Compound	Case	Functional	Remark	Result
am-Ga2O3	O atom (of a hydroxyl; neighbours Ga at 1.78 Å (which has 4 O); H at 0.978 Å; 0.98 Å from the defect) at interstitial H (charge -1; as a hydroxyl; nearest metals Ga at 2.4 Å, Ga at 2.7 Å, Ga at 2.8 Å, Ga at 2.9 Å and Ga at 3.1 Å)	r²SCAN	not checked against measurements; a learned potential made the glass; metals trap two of the electrons, and in HSE06 such forms are almost never as stable as charge +1; without the cell's charged background, about 0.2 eV higher per unit of positive charge; with the core hole its sign may differ	initial-state chemical shift of the O 1s binding energy from its mean in the defect-free film -0.55 eV; initial-state O 1s core-level binding energy shift relative to the same atom in the defect-free structure -0.68 eV
amorphous indium gallium zinc oxide (In:Ga:Zn = 3:1:2 in atomic ratio) with interstitial fluorine	fluoride site in the -1 state, F–cation distances 1.96 Å (Zn), 2.20 Å (In), 2.54 Å (In), EF at the CB edge, vs. ½F2	r²SCAN	a learned potential made the glass; not checked against measurements; one site in one model	formation energy of the defect in the -1 charge state -3.09 eV
a shorted capacitor of tetragonal (P4mm) PbTiO3 (001) between Pt(001) electrodes	16 cation planes thick, ending in TiO2 below and PbO above, fcc Pt strained to fit the film, abrupt single-domain model	r²SCAN+rVV10	not checked against measurements; a band edge is near the Fermi level in r2SCAN+rVV10, so carriers may spill into the film	Δ[(φn,top + φn,bottom)/2] between polarization states (up − down) 0.33 eV
β-Si3N4(0001) with 6.0 NH2 and 6.0 NH per nm²	etch step (*N)2(*NH)TiF + H2O(g) → (*N)2TiF(OH)···*NH2 (H2O adding across the Ti-N back bond (to *NH); Ti in place of the reacting Si atom), 1.50 nm² cell	r²SCAN+rVV10	-	slab valence band maximum (VBM) including surface states, relative to vacuum, before reaction -4.51 eV; lowest unoccupied orbital energy of the initial slab on the absolute vacuum scale -1.59 eV; change Δp in the outward component of the cell's electric dipole moment from the starting surface to the activated complex -0.09 e Å